First-principles data

* ScAg₂Zn (space group Cmcm), (001) surface, 9.2 Å thick layer: DFT-PBEsol work function 4.25 eV